First-principles data

We ran GGA-PBE on NbV2In in Ama2 (+0.75% biaxial strain in the (001) plane) and found that its DOS near EF (about ±0.2 eV) is 1.364 states/eV per atom, its elastic strain energy is 1.348 meV atom⁻¹ and its average in-plane stress (tensile positive) is 1.456 GPa.
We ran GGA-PBE on C54 TiSi2 in Fddd (uniaxially strained by -2% along [001]) and found that its DOS near EF (about ±0.2 eV) is 0.354 states/eV per atom, its elastic strain energy is 7.354 meV atom⁻¹ and its uniaxial stress (tension positive) is -8.380 GPa.